Simulation summary

According to SevenNet-0 (machine-learned potential), ordered Zn0.25Cd0.75O (P-43m) has an atomic volume of 16 Å^3/atom.